interstitial Zn near the interface of amorphous SiO2 on amorphous InGaZnO4 (model 2), 0.7 Å into the amorphous SiO2 from interface 1, bonded to 4 O at charge +2, bonded to 4 O at charge 0 / r2SCAN (remark: one site in one model; a metastable level in HSE06; includes a wider rearrangement of the stack; the same calculation in HSE06 missed its lab check) / transition level above valence band of amorphous InGaZnO4 (+1/0) 1.18 eV